DFT results

[DFT-r2SCAN] monoclinic Ca3Cu2Ge4 in C2/m, No. 12: bulk elastic modulus = 64 GPa
[DFT-r2SCAN] tetragonal Y2VO4(PO4) in I-4m2, No. 119: bulk elastic modulus = 142 GPa
[DFT-r2SCAN] orthorhombic BaCuGe2 in Cmcm, No. 63: bulk elastic modulus = 60 GPa
[DFT-r2SCAN] tetragonal YV2Al4 in I4/mmm, No. 139: bulk elastic modulus = 102 GPa
[DFT-r2SCAN] monoclinic La2MoCrC3 in Cm, No. 8: bulk elastic modulus = 116 GPa
[DFT-r2SCAN] hexagonal Ti5CSb3 in P6_3/mcm, No. 193: bulk elastic modulus = 117 GPa
[DFT-r2SCAN] rhombohedral Hf2V3Pt in R-3m, No. 166: bulk elastic modulus = 188 GPa
[DFT-r2SCAN] Zr2TiPd4P4 in Pm: bulk elastic modulus = 152 GPa
[r2SCAN+rVV10] orthorhombic La2SiAs in Cmcm, No. 63: bulk elastic modulus = 69 GPa
[r2SCAN+rVV10] monoclinic Ba2P2Se6 (barium hexaselenohypodiphosphate) in P2_1/c, No. 14: bulk elastic modulus = 29 GPa
[DFT-r2SCAN] BaCuZn4 in C2/m: bulk elastic modulus = 42 GPa
[DFT-r2SCAN] orthorhombic W2Ru5Ir in Amm2, No. 38: bulk elastic modulus = 344 GPa